[rev-vdW-DF2] the reaction cyclo[C(CHC)CHCHCHCH]* → CHCHCHC(CH)CHC* on Ru(0001) precovered with 2.0 CN per nm², 1.02 nm² cell: length of the breaking C-C bond at the TS = 2.01 angstrom, modulus of the imaginary harmonic frequency of the transition structure on a rigid slab = 423 cm⁻¹, net atomic Bader charges summed over the adsorbate in the transition state = -0.99 e, ZPE correction to the forward barrier = -0.08 eV